DFT results

PtSeS on WTe2 / r²SCAN+rVV10 (remark: unreliable, as it has next to no gap) / interlayer binding energy per unit area: 16.4 meV/Å^2 / interlayer separation: 3.56 Å / interface dipole (ID): 0.282 eV
PtSeTe/GaS heterobilayer / r²SCAN+rVV10 / interlayer binding energy per unit area: 12.9 meV/Å^2 / interlayer separation: 3.70 Å / interface dipole (ID): 0.0387 eV
Mo0.75W0.25Se2 on MoSe2 / r²SCAN+rVV10 / interlayer binding energy per unit area: 17.3 meV/Å^2 / interlayer separation: 3.54 Å / interface dipole (ID): 0.0149 eV
In2Se3-oct/BiOI heterobilayer / r²SCAN+rVV10 / interlayer binding energy per unit area: 11.7 meV/Å^2 / interlayer separation: 3.62 Å / interface dipole (ID): 0.100 eV
ZrS$_{2}$/WSTe heterobilayer / r²SCAN+rVV10 (remark: unreliable, as it has next to no gap) / interlayer binding energy per unit area: 16.9 meV/Å^2 / interlayer separation: 3.56 Å / interface dipole (ID): 0.685 eV
PtTeS/MoSe$_{2}$ heterobilayer / r²SCAN+rVV10 / interlayer binding energy per unit area: 16.9 meV/Å^2 / interlayer separation: 3.31 Å / interface dipole (ID): 0.273 eV
Mo0.75W0.25Se2 on PtTeSe / r²SCAN+rVV10 / interlayer binding energy per unit area: 16.1 meV/Å^2 / interlayer separation: 3.44 Å / interface dipole (ID): -0.0907 eV
WTe$_{2}$/PtTe$_{2}$ heterobilayer / r²SCAN+rVV10 / interlayer binding energy per unit area: 15.7 meV/Å^2 / interlayer separation: 3.86 Å / interface dipole (ID): -0.135 eV
MoTeS/PdS$_{2}$ heterobilayer / r²SCAN+rVV10 / interlayer binding energy per unit area: 16.9 meV/Å^2 / interlayer separation: 3.20 Å / interface dipole (ID): 0.123 eV
PtTeS/PtS$_{2}$ heterobilayer / r²SCAN+rVV10 / interlayer binding energy per unit area: 15.3 meV/Å^2 / interlayer separation: 3.25 Å / interface dipole (ID): 0.125 eV
BiTeBr/Sb$_{2}$Te$_{3}$ heterobilayer / r²SCAN+rVV10 (remark: unreliable, as it has next to no gap) / interlayer binding energy per unit area: 11.4 meV/Å^2 / interlayer separation: 3.53 Å / interface dipole (ID): 0.0841 eV
GaSe/WSSe heterobilayer / r²SCAN+rVV10 / interlayer binding energy per unit area: 14.7 meV/Å^2 / interlayer separation: 3.59 Å / interface dipole (ID): -0.00449 eV
WSe$_{2}$/WSi$_{2}$N$_{4}$ heterobilayer / r²SCAN+rVV10 / interlayer binding energy per unit area: 19.4 meV/Å^2 / interlayer separation: 3.41 Å / interface dipole (ID): 0.131 eV
SnSe$_{2}$/WSi$_{2}$N$_{4}$ heterobilayer / r²SCAN+rVV10 (remark: unreliable, as it has next to no gap) / interlayer binding energy per unit area: 16.0 meV/Å^2 / interlayer separation: 3.43 Å / interface dipole (ID): 0.133 eV
In2Se3-oct/HfNBr heterobilayer / r²SCAN+rVV10 / interlayer binding energy per unit area: 12.9 meV/Å^2 / interlayer separation: 3.56 Å / interface dipole (ID): 0.102 eV
BiBrTe on MoSi2N4 / r²SCAN+rVV10 / interlayer binding energy per unit area: 14.6 meV/Å^2 / interlayer separation: 3.55 Å / interface dipole (ID): 0.115 eV
BiTeCl/phosphorene heterobilayer / r²SCAN+rVV10 (remark: unreliable, as it has next to no gap) / interlayer binding energy per unit area: 12.0 meV/Å^2 / interlayer separation: 3.40 Å / interface dipole (ID): -0.0152 eV
WS2 on PtSe2 / r²SCAN+rVV10 / interlayer binding energy per unit area: 16.0 meV/Å^2 / interlayer separation: 3.45 Å / interface dipole (ID): -0.0119 eV
BiTeI/SiH heterobilayer / r²SCAN+rVV10 / interlayer binding energy per unit area: 7.29 meV/Å^2 / interlayer separation: 2.91 Å / interface dipole (ID): -0.0198 eV
PtSe2 on Bi2Te2S / r²SCAN+rVV10 / interlayer binding energy per unit area: 14.5 meV/Å^2 / interlayer separation: 3.48 Å / interface dipole (ID): 0.0963 eV
WTe$_{2}$/HfSe$_{2}$ heterobilayer / r²SCAN+rVV10 (remark: unreliable, as it has next to no gap) / interlayer binding energy per unit area: 15.8 meV/Å^2 / interlayer separation: 3.66 Å / interface dipole (ID): -0.147 eV
MoSe$_{2}$/WS$_{2}$ heterobilayer / r²SCAN+rVV10 / interlayer binding energy per unit area: 17.5 meV/Å^2 / interlayer separation: 3.49 Å / interface dipole (ID): -0.0110 eV
ZrNBr/CdPSe$_{3}$ heterobilayer / r²SCAN+rVV10 / interlayer binding energy per unit area: 12.7 meV/Å^2 / interlayer separation: 3.54 Å / interface dipole (ID): -0.0224 eV
HfS2 on MoSe2 / r²SCAN+rVV10 / interlayer binding energy per unit area: 15.5 meV/Å^2 / interlayer separation: 3.47 Å / interface dipole (ID): 0.0476 eV
GaS/SnSe$_{2}$ heterobilayer / r²SCAN+rVV10 / interlayer binding energy per unit area: 12.5 meV/Å^2 / interlayer separation: 3.51 Å / interface dipole (ID): -0.0368 eV
WTeS/MoTeS heterobilayer / r²SCAN+rVV10 / interlayer binding energy per unit area: 17.8 meV/Å^2 / interlayer separation: 3.31 Å / interface dipole (ID): -0.0629 eV